Simulation summary

Formula  Space group  Case  Functional  Remark  Result
SrMg6La5  Immm  -  PET-MAD-S 1.6 (machine-learned potential)  without LO-TO splitting  highest phonon wavenumber at q = 0 (without LO–TO splitting) 194 1/cm
Mn5B3  Fmmm  neutral vacancy on the boron sublattice (10-fold site), manganese-rich, 32 atoms/cell  BEEF-vdW  doubtful: it includes the strain energy of another functional's geometry  E_f 1.63 eV